r2SCAN+rVV10 run on α-cristobalite SiO2(101) with 4.9 single silanols per nm², reaction O-Hf(NEtMe)3* + H2O2 → O-Hf(NEtMe)2(OOH)* + HNEtMe (co-reactant's ligand exchange; following O-H* + Hf(NEtMe)4 → O-Hf(NEtMe)3* + HNEtMe; the grafted Hf is bonded to one O and one OH of the surface), 1.63 nm² cell finished: q_Bader of the reacting Hf atom at the TS = 2.54 e, q_Bader of the reacting N atom at the TS = -1.26 e
r2SCAN+rVV10 run on amorphous HfO₂ with 6.7×10¹⁴ OH/cm², reaction C3H9OSi* + H* → C3H10OSi at a full inhibitor layer of (dimethylamino)trimethylsilane (bound by SiMe3(NMe2) + H* → SiC3H9* + C2H7N; 2.5 per nm²), slab cell with a surface area of 1.19 nm² (remark: one patch of a glass that a learned potential made) finished: Bader partial charge on the reacting Hf atom in the transition-state structure = 2.73 e, Bader partial charge on the reacting H atom in the transition-state structure = 0.64 e
r2SCAN+rVV10 run on bare W(110), reaction HfCpCl3 → Hf(C5H5)Cl2* + Cl* (HfCpCl3 = trichloro(cyclopentadienyl)hafnium) at a full inhibitor layer of acetylacetone (enol) (bound by Hacac → C5H7O2* + ½ H2; 2.7 per nm²), less one molecule per cell,, 1.48 nm² cell finished: Bader partial charge on the reacting Hf atom in the transition-state structure = 1.81 e, Bader partial charge on the reacting Cl atom in the transition-state structure = -0.67 e
r2SCAN+rVV10 run on β-Si₃N₄(0001) with 6.0 surface NH₂ and 6.0 surface NH species per square nanometre, reaction N-Hf(NH2)2(NEtMe)* + NH3 → N-Hf(NH2)3* + HNEtMe (co-reactant's ligand exchange; following N-H* + Hf(NEtMe)4 → N-Hf(NEtMe)3* + HNEtMe and then N-Hf(NEtMe)3* + NH3 → N-Hf(NH2)(NEtMe)2* + HNEtMe and then N-Hf(NH2)(NEtMe)2* + NH3 → N-Hf(NH2)2(NEtMe)* + HNEtMe; the grafted Hf is bonded to one NH and one NH2 of the surface), lateral cell area of 1.50 nm² finished: q_Bader of the reacting Hf atom at the TS = 2.54 e, q_Bader of the reacting H atom at the TS = 0.49 e